## InAl3Sb4 in R3m, on the lattice of GaAl3Sb4
PET-MAD-S 1.6 (machine-learned potential) results
remark: without LO-TO splitting
maximum zone-center phonon frequency (no LO-TO splitting): 335 cm⁻¹

## In2ZrF6 in P-3m1
LDA results
remark: without LO-TO splitting
maximum zone-center phonon frequency (no LO-TO splitting): 574 cm⁻¹

## ordered Ge0.875Si0.125 in Cm
MACE-MPA-0 (machine-learned potential) results
remark: without LO-TO splitting
maximum zone-center phonon frequency (no LO-TO splitting): 344 cm⁻¹

## TiPtAl in P63/mmc, +2.4% strain applied along the [11-20] axis
PBEsol results
remark: without LO-TO splitting
maximum zone-center phonon frequency (no LO-TO splitting): 339 cm⁻¹